DFT results

crystal, symmetry, case, functional, remark, result
Ti2NbAl9, C2/m, "Hg substituting for Al (site 1 of 4), 1 in 18", DFT (r2SCAN), -, substitutional energy 1.5 eV
MgCdAl4O8, F-43m, "neutral O vacancy (next to 3 Al and 1 Mg), 28-atom cell", DFT (PBE), -, mean outward displacement of first-shell atoms from the defect site -0.014 Å; max. displacement of host atoms 0.124 Å
HfTi3O8, No. 6, "neutral H_{i}, 24 atoms per supercell, pure elements as reference", optB86b-vdW, doubtful: it includes the strain energy of another functional's geometry, defect formation energy 1.0 eV
CoNiAl2, Cmcm, -, EAM (force field), -, lowest Γ-point phonon frequency excluding acoustic modes (imaginary reported as negative) 144.4 1/cm
beta-magnesium chloride, No. 164, "isolated sheet, 2L", r²SCAN+rVV10, -, conduction band minimum below the vacuum level 1.8 eV
Mg4SiGe, No. 166, "(11-20) slab, slab thickness = 11.2 Å", DFT (PBEsol), -, ionization potential 4.0 eV
Pb4TeSe3, No. 221, -, PET-MAD-S 1.6 (machine-learned potential), -, volume per atom 31 Å3/atom
rutile iridium oxide, -, "(001) slab, slab thickness = 8.0 Å", DFT (PBEsol), doubtful: it includes the strain energy of another functional's geometry, surface formation energy 2.8 J/m2